First-principles data

crystal & symmetry & method & remark & formation energy [eV per atom] \\
\hline
rhombohedral Sr4SnTe5 & R-3m, #166 & BLYP & doubtful: it includes the strain energy of another functional's geometry & -1.51 \\